{"formula": "aqueous-phase H3PO4 attack that cleaves the Al–O bond of the Al-silicate model cluster Al(OH)2(H2O)-OSi(OH)3", "case": "3 further explicit waters, etchant at 1 mol/L, a path on which the metal first binds the new group", "xc": "PBE0-D3(BJ)/SMD//B3LYP-D4", "remark": "this method missed its lab check; includes the metal's uptake of water; the metal may hold too few waters; forms with a further bridge, which can be much lower, were left out", "Gibbs free energy of the first intermediate (bond intact, new non-water ligand on the metal) relative to the separated reactants at 25 °C [kJ/mol]": -13.0, "G_rel of the 3rd TS (2 H transfers, T = 25 °C, separated reactants as reference) [kJ/mol]": -20.4}
{"formula": "the aqueous cleavage of the Ge-O bond of GeF3-OSiH3 (a cluster model of SiGe's oxide) by acid hydrolysis with H3O⁺", "case": "3 further explicit waters, etchant at 1 mol/L, associative path", "xc": "ωB97M-V/C-PCM//B3LYP-D4", "remark": "this method missed its lab check", "Gibbs free energy of the first intermediate (adduct) relative to the separated reactants at 25 °C [kJ/mol]": 42.1, "Gibbs energy of the Ge–O bond-forming transition state (TS2) at 25 °C measured from the reactants at infinite separation [kJ/mol]": 29.0, "relative Gibbs energy of the adduct INT2 (25 °C, separated reactants as zero) [kJ/mol]": 8.2, "ΔG(TS3, H transfer) vs. separated reactants at 25 °C [kJ/mol]": 24.5, "Gibbs free energy of the third intermediate (adduct) relative to the separated reactants at 25 °C [kJ/mol]": 3.8, "free energy of the adduct INT4 relative to the isolated reactants at 25 °C [kJ/mol]": 13.8}